Calculated properties

Sc2InN3 [P4/nmm], (100) surface, 8.0 Å film | DFT-HSE06 | computed bandgap energy 0.4 eV
monoclinic HfZr4TiN6 [Pm, no. 6], neutral V_N (next to 2 Hf, 1 Ti and 3 Zr), pure-element reservoirs, 24-atom supercell | PET-MAD-S 1.6 (machine-learned potential) | defect formation energy 3.1 eV
hexagonal BaAuGe [P-6m2, no. 187] | PET-OMat-S (machine-learned potential) | enthalpy of formation -0.7 eV atom⁻¹
orthorhombic TaVWSi6 [Fmm2, no. 42] | PET-OMAD-S (machine-learned potential) (remark: without LO-TO splitting) | ω_max(Γ) 407 cm^-1
trigonal Mn2Rh3Sb [P-3m1, no. 164] | DFT-HSE06 (remark: doubtful: it includes the strain energy of another functional's geometry) | enthalpy of formation -0.7 eV atom⁻¹
triclinic In2SiS3 [P-1, no. 2] | rVV10 | lowest ω_opt(Γ) (< 0 if imaginary) 33.55 cm^-1
orthorhombic Hf4AuSiC2 [Amm2, no. 38] | DFT-r2SCAN | electronic density of states near the Fermi level (within about 0.4 eV) 0.425 states/eV per atom
tetragonal Sc5Pd4Zn [P4/mmm, no. 123] | r²SCAN+rVV10 | enthalpy of formation -0.8 eV atom⁻¹
trigonal InSnBi [P3m1, no. 156], (11-20)-oriented surface, slab thickness = 3.4 Å | r²SCAN+SOC | work function φ 4.1 eV
Ti2Ag [I4/mmm], Cd substituting for Ti, 1 in 18 | DFT-r2SCAN | substitution energy E_sub 0.5 eV
monoclinic BiTeS [C2/m, no. 12] | DFT-PBEsol | volume 29 Å^3/atom
tetragonal InGaWO6 [P-42_1m, no. 113], (100)-oriented surface, slab thickness = 9.4 Å | r²SCAN+rVV10 | ionization potential 7.7 eV